Tl3SbS3 in R3m, As on S's site
functional: r2SCAN+rVV10 with HSE06 band edges
remark: further charges may be stable
E(2+/+) - E_VBM: 0.29 eV
E_CBM - E(2+/+): 1.64 eV
E(+/−) - E_VBM: 0.78 eV
E_CBM - E(+/−): 1.15 eV

CdInPS in R3m, point defect Mg_In
functional: HSE
E(0/−) - E_VBM: 0.06 eV
E_CBM - E(0/−): 1.52 eV